When (111) cleavage through a layer of interstitial H in cubic Ir (iridium) (Fm3̄m, #225) (Γ_H = 3.91 nm⁻² (1 per 4 primitive 2D cells), cell charge q = 0, cleavage between atomic planes spaced by 2.22 Å, pre-cleavage state with H in the host) is calculated with DFT (r2SCAN) (remark: estimated from the stress that remains), the out-of-plane expansion at the sheet is 0.04 Å.